DFT results

Q: What does DFT (r2SCAN) give for Cs2Pt4Ge3Si (space group Pnma, No. 62)?
A: The magnetization M is 0.00 μB/atom.

Task: estimate the r2SCAN+rVV10 result for Cs2ZnTe2 (space group C2/m, No. 12).
Answer: bulk modulus B_0 12 GPa

Q: What does hybrid DFT (HSE06) give for CuInSiS4 (space group I-4, No. 82)?
A: The calculated minimum direct band gap is 2.85 eV and the bandgap calculated with spin–orbit coupling (SOC) is 2.82 eV.

Q: What does DFT (r2SCAN) give for Ba3Y2F12 (space group P4/mbm)?
A: The E_f is -4.33 eV/atom.